Calculated properties

r²SCAN+rVV10 run on Sc2AsTe(10-10) slab [P6_3/mmc] finished: vacuum work function = 3.9 eV
r²SCAN+rVV10 run on Mo4Ga3Se10S [P321] finished: formation energy from the elements = -0.7 eV atom⁻¹
r²SCAN+rVV10 run on AlCdCuTe3 [Cm] finished: mean atomic volume = 29 Å3/atom
HSE06, on the structure from r²SCAN+U, of the electrons alone, at long wavelengths run on SrW2O6 [C2/m] finished: n_max − n_min = 0.553, refractive index n = 2.072
Meep, on r²SCAN with the gap of HSE06 run on Fe2CoS3 [Imm2] finished: wire-grid polarizer extinction ratio at 193 nm = 11.2 dB, wire-grid polarizer transmittance at 193 nm = 38 %
r²SCAN run on In4Pt2Y5 [Pbam] finished: rigidity modulus = 40 GPa, elastic modulus (E) = 102 GPa
r²SCAN run on Ag7Y2O2Br7Cl2 [I4/mmm] finished: mean atomic volume = 22 Å3/atom
r²SCAN+U, with independent particles run on Pd3CuO4 [Cmmm] finished: extinction coefficient k of the film at 365 nm = 1.70, refractive index n of the film at 365 nm = 2.30
r²SCAN run on CaBe2Ge2-type Ir2PrSi2(100) slab finished: E_surf = 1.7 J/m²
r²SCAN run on Mg2SbN [P63/mmc], (20-21) surface finished: E_surf = 0.9 J/m²
r²SCAN run on AlNa2K3Ge2S8 [C2] finished: density = 2.24 g cm⁻³, decomposition energy ΔEd (compound minus competing phases) = 42 meV/atom, cohesive energy per atom = 3.61 eV atom⁻¹
r²SCAN run on W2Si3O12 [Pbcn] finished: formation energy from the elements = -2.6 eV atom⁻¹
GGA-PBEsol run on TlHf2C [P6_3/mmc] finished: 300 K nanowire resistivity for a square cross section 8 nm on a side = 18.9 uOhm cm
HSE06 with spin-orbit coupling where it matters, at 300 K run on Ga3AlSb2As2 [P-4m2], carriers: holes finished: HSE06 hole DOS mass = 0.21 m_e
r²SCAN run on Sr4Ta3VO12 [Im-3m] finished: smallest eigenvalue of the plasma frequency tensor = 2.37 eV, intermediate principal plasma energy normalized to the largest = 1, α_sol (flat surface) = 65 %, luminous transmittance in daylight (200 nm film) = 9 %, plasmonic quality factor −ε1/ε2 at 555 nm = 0.00, reflectance (555 nm) = 8 %
r²SCAN run on VTiH3 [R3m] finished: root mean square Fermi velocity = 2.52 10⁵ m/s, plasma frequency along the a axis = 2.32 eV, plasma frequency ωp along b = 2.32 eV, ωp (E ∥ c) = 1.64 eV